DFT results

## Na2AlVO4 (space group P2/m)
HSE06 hybrid DFT results
remark: not the ground state
maximum site-projected spin moment: 1.852 μ_B

## Cu<sub>3</sub>As<sub>2</sub>O<sub>8</sub> (space group P-1)
r2SCAN+rVV10 results
remark: not the ground state
maximum site-projected spin moment: 0.721 μ_B